Simulation summary

We ran PyBaMM on olivine lithium manganese phosphate (cutoff: 4.4, rate: 1, voltage: 4.36, barrier: 0.35) and found that its cathode-level gravimetric energy density delivered in the simulated cell is 603 Wh/kg, its simulated cell discharge capacity normalized to cathode mass is 139 mAh/g and its V_avg on discharge (simulated cell) is 4.33 V.